Computed values

compound	space group	system	theory	calculated band-gap energy [eV]
InGa3PAs3	P1	(010) surface, 4.0 Å film	optPBE-vdW	1.67